{"formula": "Si vacancy on the Si-terminated (001) surface of C11b MoSi2", "case": "lowest-energy termination, no surface reconstruction", "xc": "GGA-PBEsol", "remark": "the same calculation in r2SCAN missed its lab check on pure metals' adatoms; this ideal face wouldn't be stable in equilibrium; may not be converged with the cell's size", "activation energy for diffusion (formation + migration), stoichiometric crystal at 300 °C [eV]": 1.62}
{"formula": "the reaction CH3OH* → CH2OH* + H* on Ru(10-15) precovered with 8.9 CO per nm²", "case": "1.35 nm² cell", "xc": "rev-vdW-DF2", "remark": "the barrier may be too high, as the path starts above the reactants' lowest state; the layer rearranges into a higher form than its reference, and a lower one may exist; the search may have missed a lower arrangement of the layer", "carbon-hydrogen distance in the activated complex (bond being broken) [Å]": 1.49, "imaginary frequency of the transition state (magnitude, rigid slab) [1/cm]": 903, "transition-state net Bader charge of the adsorbate [e]": 0.04, "zero-point energy correction to the forward activation energy [eV]": -0.18}
{"formula": "the reaction CF2C(O)CC(CF3)O* → CF3C(O)CC(CF)O* + F* on Rh(100)", "xc": "r²SCAN+rVV10//rev-vdW-DF2", "remark": "not checked against measurements", "energy change of the surface reaction, each species adsorbed on its own [eV]": -0.80}
{"formula": "wurtzite AlN", "sg": "P63mc", "case": "Mg on Al's site next to O on N's site, charge +1, spin 1/2, about Cs symmetry, nucleus: N with 4 Al at 1.88 to 1.90 Å, 2.92 Å from the atom with the most spin", "xc": "DD-PBE0 on HSE06 geometries", "isotropic part of the nitrogen-14 hyperfine tensor [MHz]": 2.07, "¹⁴N dipolar HFCC A_dip (A∥ = A_iso + 2A_dip) [MHz]": 3.34, "e²Qq/h (¹⁴N) [MHz]": 0.43, "net spin within the atom's Voronoi cell [electrons]": 0.059}
{"formula": "ZrO2:Er (Pca2₁, 6.25% cation-site substitution, 1.56% of O sites vacant for charge balance)", "case": "epitaxially strained to the (001) plane of the polar phase at 0% biaxial strain, in its own lowest-energy orientation, single Zr30Er2O63 SQS", "xc": "LDA", "remark": "not checked against measurements", "shortest cell edge in the pseudocubic setting [Å]": 5.030, "length of the middle pseudocubic axis [Å]": 5.058, "longest pseudocubic lattice constant [Å]": 5.219}
{"formula": "cassiterite (SnO2)", "case": "(V_O–Zn_Sn) defect complex, charge state +1, total spin 1/2, point group approx. Cs", "xc": "HSE06", "spin population summed over all O atoms [electrons]": 1.02, "spin population summed over all Sn atoms [electrons]": -0.01, "spin population summed over all Zn atoms [electrons]": 0.00}
{"formula": "argutite (GeO2)", "case": "(H_i–Si_Ge) defect complex, charge +1, Cs symmetry, local vibrational mode: the highest of 4, mainly a stretch of O-H", "xc": "r²SCAN", "proportion of the vibrational mode's kinetic energy localised on the hydrogen of the defect": 0.94, "squared amplitude of the normalised mass-weighted eigenvector on one O atom at a distance of 0.99 Å from the defect H": 0.06, "inclination to the c axis of the motion of the hydrogen atom in the defect [deg]": 90}
{"formula": "(La, Al) co-substituted perovskite BaTiO3 (4 La on Ba sites and 4 Al on Ti sites per 8 formula units)", "case": "one SQS, stress-free, space group Cc", "xc": "GGA-PBEsol", "remark": "not checked against measurements", "calculated bandgap energy [eV]": 2.24}
{"formula": "V_O defect in the interface region of HfO2 on GaAs(110)", "case": "2.0 Å into the amorphous HfO2 from interface 1, the upper (110) face of GaAs against HfO2, at a site bonded to 3 Hf, Fermi level at the VBM of GaAs, against O2 molecules", "xc": "HISS", "remark": "one site in one model; a lower structure may be missing; not checked against measurements", "formation energy (q = +2) [eV]": 5.66}
{"formula": "N2O* → NO* + N* on Mo(110) precovered with 2.9 (CH3)3CN/nm²", "case": "slab cell with a surface area of 1.75 nm²", "xc": "r²SCAN+rVV10//rev-vdW-DF2", "remark": "the same calculation in rev-vdW-DF2 missed its lab check on clean surfaces' barriers; the clean surface's cell may differ in width; the clean surface's value is doubtful", "ΔE_a,app (covered − clean), with gas-phase reference states [eV]": 0.03}
{"formula": "Pd6 on θ-TaN(0001) terminated by a full NH layer in place of the next N", "case": "no chemical reaction with the support", "xc": "RPBE", "remark": "the same calculation in r2SCAN+rVV10 missed its lab check; a lower flat form between the capping groups may have been missed; a larger cell may hold a lower, longer shape; an idealized termination", "total energy difference, heaped or upright configuration minus flat-lying configuration [eV]": -1.35}
{"formula": "corundum (Al2O3)", "case": "(Mg_Al–Ga_Al) defect complex, charge +2, spin 3/2, about C1 symmetry, nucleus: O with 3 Al at 1.90 to 1.99 Å, 2.69 Å from the atom with the most spin, the higher in isotropic coupling's size of 2 such", "xc": "HSE06", "p-orbital spin population in the atom's PAW sphere [electrons]": 0.656}